Computed values

1. Ti₃NbAl₂C₂ [P3m1]: DFT (r2SCAN) atomic volume 14 Å³/atom
2. hexagonal Li₂O₂, (0001) surface: DFT (r2SCAN) surface energy 1.0 J m-2
3. La₃Cu₂Si₃ [Cmcm], (0 1 0) surface: DFT (r2SCAN) workfunction 2.9 eV
4. Rh₃₁Sb [Pm3̄m]: DFT (r2SCAN) formation enthalpy 0.0 eV atom⁻¹
5. Ag₁₈Bi₅HfSe₁₈ [P1]: r²SCAN+rVV10 crystal density 7.74 g/cm3, energy above the convex hull of competing phases 83 meV atom⁻¹, cohesion energy 3.22 eV atom⁻¹, DOS at EF 0.04 per eV per atom
6. kotulskite (PdTe) [P6₃/mmc], (101̄1) surface: DFT-PBEsol surface energy 0.5 J m-2
7. LaHfN₂ [R3̄m]: DFT (r2SCAN) shear modulus μ 125 GPa, elastic modulus 309 GPa
8. Sr₂CaTeO₆ [P2₁/c], (0 0 1) surface: r²SCAN+rVV10 (remark: from the mean of two faces 1.0 eV apart; about 1.5 eV less on a face of like energy) electron affinity χ from a semilocal functional 1.09 eV, ionisation energy I at the semilocal level 5.47 eV
9. SnSe₂ [I4/mcm]: r²SCAN+rVV10 crystal density 6.04 g/cm3, energy above the convex hull of competing phases 212 meV atom⁻¹, cohesion energy 3.19 eV atom⁻¹, DOS at EF 0.05 per eV per atom; vs measured: SnSe2 (P-3m1): cohesive energy 3.03 eV per atom (heats of formation); SnSe2 (trigonal, P-3m1): density 6.01 g/cm³
10. CuAu-ordered Ga₂AsP [P4̄m2], (2 1 0) surface: r²SCAN+rVV10 surface energy 1.1 J m-2
11. Ag₂HfBr₆ [R3̄]: hybrid DFT (HSE06) computed electronic band gap 3.4 eV
12. PrRh₂P₂ [P4/nmm], (0 0 1) surface, slab: large: RPBE DFT-RPBE adsorption energy E_ads of H -0.33 eV, DFT-RPBE adsorption energy E_ads of N 0.18 eV, RPBE adsorption energy difference E_ads(H) − E_ads(N) -0.511 eV
13. V₅Pt [C2/m]: DFT (r2SCAN) shear modulus μ 82 GPa, elastic modulus 220 GPa
14. Fe₅Ge [P3̄m1], P interstitial: DFT (r2SCAN) volume occupied by a single inserted P atom 16.1 Å3, change in total magnetic moment of the cell on adding one P atom -1.41 μ_B
15. Ni₂Cu₃Ga₈ [Cmmm]: DFT (r2SCAN) shear modulus μ 40 GPa, elastic modulus 108 GPa
16. Y₃In [P6₃/mmc]: DFT (r2SCAN) elongation ratio of the Wulff shape 1.02, flatness of the equilibrium crystal shape 1, mean specific surface energy of the Wulff polyhedron 1.011 J m-2, formation energy of a 5-nanometer particle -0.119 eV atom⁻¹, equilibrium morphology sphericity 0.95